Calculated properties

amorphous In-Ga-Zn oxide (In:Ga:Zn = 2:3:1), O atom (neighbours Ga at 1.94 Å (which has 5 O), Ga at 1.95 Å (5 O), Ga at 2.15 Å (5 O), In at 2.18 Å (5 O); 2.49 Å from the defect) at an O vacancy (charge 0; the missing O was bonded to 1 In and 2 Ga; nearest metals Ga at 1.5 Å, Ga at 1.5 Å, In at 2.3 Å, Ga at 2.7 Å and Ga at 3.5 Å), 1 eV broadening, energy scale calibrated to ZnO's measured peak by r²SCAN with a full core hole (remark: not checked against measurements; a learned potential made the glass) → peak cross-section of the O K-edge absorption (1st of 2 peaks) 1.29 Mb, peak cross-section of the O K-edge absorption (2nd of 2 peaks) 0.91 Mb
slab of Ge(111) whose top-layer atoms are each capped with one H, etch step (*Ge)3GeH + NF2(g) → (*Ge)3Ge• + NHF2(g) (NF2• taking H), 1.25 nm² supercell by HSE06-D3(BJ)//r²SCAN+rVV10 with a ωB97M-V cluster correction (remark: r2SCAN+rVV10 missed its lab check on barriers; semilocal DFT tends to lower or remove radicals' barriers) → activation barrier (from the adsorbed state) 0.50 eV, transition-state energy (relative to the separated reactants) 0.40 eV, reverse barrier (from the adsorbed products) 0.79 eV, overall barrier (largest rise from any state to a later one, desorption included) 0.50 eV
SiH$_{2}$I$_{2}$* → SiHI$_{2}$* + H* on Cl-precovered Co/Si-terminated CoSi(100) (8.5 Cl/nm²), 1.17 nm² surface supercell by optB88-vdW//rev-vdW-DF2 (remark: the same calculation in rev-vdW-DF2 missed its lab check on clean surfaces' barriers; the surface itself rearranges; it may split as it lands; the layer rearranges into a higher form than its reference, and a lower one may exist) → activation barrier from the adsorbed reactant 2.20 eV
4H-SiC, H–Ga defect pair (H$_{\mathrm{i}}$–Ga$_{\mathrm{Si}}$), 4H polytype, charge 0, on the Si site with 4 C at 1.89 to 1.90 Å, atom: C with 3 Si at 1.85 to 1.86 Å and 1 Ga at 1.92 Å, 1.9 Å from the defect by PBEsol ΔSCF on r²SCAN geometries (remark: such values missed their lab check) → core-level C 1s binding-energy shift (relative to the same site in the perfect crystal) -0.26 eV, core-level C 1s binding-energy shift (relative to the mean over C's sites in the perfect crystal) -0.23 eV
C in #227, substitutional Si on the C site at the Lomer dislocation core, Burgers vector 1/2⟨110⟩, line along ⟨110⟩, glide plane (001), core structure: 5/7 ring, one defect per 10.1 Å of line by DFT (r2SCAN) (remark: this method missed its lab check in Si; the crystal between the cell's cores is strongly sheared) → binding energy to the dislocation (positive if they attract, charge 0) 4.44 eV
W in #229, freestanding 4.94-nm-thick (110)-oriented thin film, 22 atomic layers thick, [1$\bar{1}$$\bar{1}$] transport direction, T = 300 K by PBEsol + non-self-consistent spin-orbit coupling on rescaled r²SCAN geometries (remark: not checked against measurements) → ballistic conductance per width 56.9 G₀/nm, ballistic conductance per cross-sectional area 0.897 ×10¹⁵ S/m², ratio to the bulk's ballistic conductance per area 1.03, ratio to the bulk's conductivity (at the same constant relaxation time) 0.926
hydroxylated wurtzite ZnO(0001), with 5.6 bridging OH per nm², Cl atom (bonded to Zn of the surface) of reacted Si2Cl6 (split into Cl5Si2 (on O) and Cl (on Zn)), coverage 0.92 per nm² by HSE06 ΔSCF on r²SCAN+rVV10 geometries (remark: not checked against measurements; the slab has an unscreened polarization field; other products may be lower) → core-level Cl 2p3/2 binding-energy shift (relative to Cl bonded to Si in gaseous Si2Cl6) -5.01 eV
InGaZnO$_{4}$ in #10, Ir on the Ga site (Ir$_{\mathrm{Ga}}$), Ga and Zn ordered in rows, charge 0, spin 1, about Cs symmetry, nucleus: In with 6 O at 2.16 to 2.25 Å, 3.72 Å from the atom with the most spin by DD-PBE0 on HSE06 geometries (remark: the isotropic part lacks core polarization) → isotropic ¹¹⁵In hyperfine coupling a 2.98 MHz, axial ¹¹⁵In hyperfine coupling b (A∥ = a + 2b) 0.43 MHz
gaseous ZrCl3(hfac), name: trichloro(hexafluoroacetylacetonato)zirconium by binary-encounter-Bethe (BEB) theory on Hartree-Fock orbitals with an ωB97M-V threshold (remark: not checked against measurements) → electron-impact ionization rate coefficient (Maxwellian electrons, kT = 2 eV) 2.2e-16 m³/s, electron-impact ionization rate coefficient (Maxwellian electrons, kT = 3 eV) 2.5e-15 m³/s, electron-impact ionization rate coefficient (Maxwellian electrons, kT = 5 eV) 2.1e-14 m³/s, electron-impact ionization rate coefficient (Maxwellian electrons, kT = 10 eV) 1.3e-13 m³/s
aqueous oxidation of the Si-Si bond of Si(NH2)3-SiH3 (a cluster model of silicon-rich nitride) by H2O2, with 3 extra water molecules treated explicitly, 1 mol L⁻¹ etchant, oxidation via a multistep mechanism by ωB97M-V/C-PCM//B3LYP-D4 (remark: this method missed its lab check) → Gibbs energy barrier at 25 °C (largest rise from the reactants or any minimum reached first) 52.6 kJ/mol, log10 of the Eyring rate per bond in s⁻¹ (25 °C, 1 mol/L of etchant) 3.6
bond-breaking step HCOOH* → COOH* + hydrogen adatom on ruthenium (10$\bar{1}$5) with a preadsorbed CO density of 8.9 nm⁻², 1.35 nm² surface supercell by optB88-vdW//rev-vdW-DF2 (remark: not checked against measurements; the layer rearranges into a higher form than its reference, and a lower one may exist; the search may have missed a lower arrangement of the layer) → reaction energy (each species adsorbed separately) -0.07 eV
amorphous oxide with a metal composition of In:Ga:Zn = 3:1:2, Ga atom (neighbours O at 1.86, 1.88, 1.94 and 2.30 Å; nearest metal Ga at 2.97 Å; 1.69 Å from the defect) with the most spin in its sphere at an O vacancy with one H 2.7 Å away (charge 0; as H on metal; the missing O was bonded to 1 In, 1 Ga and 2 Zn; the metals nearest to the vacant site are Ga at 1.7 Å, In at 2.0 Å, Zn at 2.8 Å, Zn at 3.0 Å and Zn at 3.0 Å) by HSE06 on r²SCAN geometries (remark: a learned potential made the glass; it may ionize in a larger cell; this form is never the stable one in HSE06) → net s spin on the atom (in its PAW sphere) 0.099 electrons, net p spin on the atom (in its PAW sphere) 0.102 electrons, net d spin on the atom (in its PAW sphere) 0.010 electrons